Calculated properties

formula  system  method  Bader charge of Mg (average) [e]  Bader charge of Zr (average) [e]  Bader charge of O (average) [e]
polar Pca2₁ ZrO₂ containing Mg on 3.12% of cation sites together with compensating O-site vacancies on 1.56% of O sites  (001) film at 0% biaxial strain, one quasi-random Zr31MgO63 cell  r2SCAN+rVV10  1.77  2.69  -1.35